First-principles data

RbEuO2 (R-3m), neutral Eu vacancy, 28-atom cell, from the pure elements | GGA-PBEsol | formation energy E_f 8.22 eV